First-principles data

MgSc3Fe2 (space group #123) by r2SCAN meta-GGA (remark: doubtful: a missing or small moment may come from starting with too little spin, or none) -> E_form 0.05 eV per atom
NbRh5In4 (space group #123) by MACE-MPA-0 (machine-learned potential) -> E_form -0.42 eV per atom
CoPt2Ni4 (space group R3m) by r2SCAN+rVV10 (remark: doubtful: it includes the strain energy of another functional's geometry) -> E_form 0.01 eV per atom
TlSbO4 (space group Cmmm) by SOGGA -> E_form -1.14 eV per atom
SrZn11 (space group I41/amd) by optB88-vdW (remark: doubtful: it includes the strain energy of another functional's geometry) -> E_form -0.23 eV per atom
ordered Cs0.875Na0.125Te (space group #8) by vdW-DF-cx (remark: doubtful: it includes the strain energy of another functional's geometry) -> E_form -1.02 eV per atom
Hf3Sn5B4N4 (space group #8) by r2SCAN meta-GGA (remark: doubtful: it includes the strain energy of another functional's geometry) -> E_form -0.18 eV per atom
Ru2Co4NiPtAl8 (space group #139) by PET-OMat-S (machine-learned potential) -> E_form -0.68 eV per atom
Ru7Co3 (space group #187) by MACE-MPA-0 (machine-learned potential) -> E_form 0.09 eV per atom
B10N8AsP (space group #21) by PET-OMat-S (machine-learned potential) -> E_form -0.70 eV per atom
Hf3RuCu2 (space group #123) by r2SCAN-L (remark: doubtful: it includes the strain energy of another functional's geometry) -> E_form -0.32 eV per atom
YIr5 (space group #191) by DFT (PBEsol) -> E_form -0.22 eV per atom
Sc2S3 (space group #167) by r2SCAN meta-GGA -> E_form -2.20 eV per atom; vs lab value: Sc2S3 (Fddd): formation enthalpy -1171.5 kJ/mol, or -2.4284 eV/atom (298 K)
Au2Pd3Sn2 (space group #12) by PET-OMAD-S (machine-learned potential) -> E_form -0.36 eV per atom
Ba4SnP (space group #123) by SCAN+rVV10 (remark: doubtful: it includes the strain energy of another functional's geometry) -> E_form -0.84 eV per atom
Mg3Zn2In (space group #123) by r2SCAN+SOC (remark: doubtful: it includes the strain energy of another functional's geometry) -> E_form -0.08 eV per atom